crystal  case  theory  remark  quadrupole coupling C_Q of ¹⁷O [MHz]
a-InGaZnO4 (low density, 4.75 g/cc)  O atom (bonded to 2 In and 1 Zn; 2.90 Å from the defect) at interstitial H (charge +1; as a hydroxyl; nearest metals In at 2.7 Å, In at 2.8 Å, Zn at 2.9 Å, In at 3.2 Å and In at 3.6 Å)  HSE06 on r2SCAN geometries  such values missed their lab check; a learned potential made the glass; includes a lasting rearrangement of the glass  5.78